Simulation summary

PET-OMat-S (machine-learned potential) gives K2NaGaI4 [P2/m] an energy of formation of -1.25 eV/atom.

TPSS predicts that Hf2Ta4NbC7 [I4mm, tetragonal] (remark: doubtful: it includes the strain energy of another functional's geometry) has an energy of formation of -0.82 eV/atom.

DFT-PBEsol gives Ca2Ga6SiGe [Amm2] an energy of formation of -0.31 eV/atom.

DFT-HSE06 predicts that RbAlSe2 [Ama2, orthorhombic] has an energy of formation of -1.29 eV/atom.

DFT-PBEsol predicts that Si2SO3 [C2, monoclinic] has an energy of formation of -2.27 eV/atom.

MACE-MPA-0 (machine-learned potential) predicts that TiPd2Zn3 [P4mm, tetragonal] has an energy of formation of -0.42 eV/atom.

r2SCAN+D3(BJ)-ATM predicts that Sc2VAlO6 [R3, rhombohedral] has an energy of formation of -3.40 eV/atom.

DFT-PBEsol predicts that Co2Pt3Ni [P4/mmm, tetragonal] has an energy of formation of -0.09 eV/atom.

DFT (LDA) gives SrCaPt2Al6 [Amm2, orthorhombic] (remark: doubtful: it includes the strain energy of another functional's geometry) an energy of formation of -0.68 eV/atom.

BEEF-vdW predicts that Zn3Al3Ga2 [R-3m] has an energy of formation of 0.05 eV/atom.

MS1 predicts that TaNbW2 [Fm-3m, cubic] (remark: doubtful: it includes the strain energy of another functional's geometry) has an energy of formation of -0.08 eV/atom.

vdW-DF-C09 predicts that a sheet of ScInSnF6 [P3, trigonal] (1-layer-thick film) has an energy of formation of -2.90 eV/atom.

DFT-HSE06 gives PbCdSn2Te3Se [Pmmm, orthorhombic] (remark: doubtful: it includes the strain energy of another functional's geometry) an energy of formation of -0.37 eV/atom.

DFT-PBEsol predicts that MnCu2Ge [Cmcm] has an energy of formation of 0.00 eV/atom.

mBEEF gives Ti5Ni3 [Im-3m] an energy of formation of -0.22 eV/atom.

r2SCAN+rVV10 predicts that SnO [Pca21, orthorhombic] has an energy of formation of -1.43 eV/atom. In experiments on SnO (tetragonal, P4/nmm), the formation enthalpy is -286 kJ/mol, or -1.48 eV/atom.

DFT-r2SCAN gives La3Cu [Pnma] an energy of formation of -0.07 eV/atom.

DFT-HSE06 predicts that ScPdCuSn [F-43m, cubic] (remark: doubtful: it includes the strain energy of another functional's geometry) has an energy of formation of -0.77 eV/atom.

DFT-r2SCAN predicts that AgZnGa [I4mm, tetragonal] has an energy of formation of 0.04 eV/atom.

DFT-r2SCAN gives KCuHfS3 [Cmcm, orthorhombic] an energy of formation of -1.50 eV/atom.

DFT-HSE06 gives ScIrSn [P-62m, hexagonal] (remark: doubtful: it includes the strain energy of another functional's geometry) an energy of formation of -0.95 eV/atom.

DFT-PBEsol gives FeAg6Cu2 [Fmmm, orthorhombic] an energy of formation of 0.19 eV/atom.

PET-OMAD-S (machine-learned potential) predicts that SnGe5 [P21/m] has an energy of formation of 0.03 eV/atom.

DFT-PBEsol gives SrCaGeS4 [Fdd2, orthorhombic] an energy of formation of -1.41 eV/atom.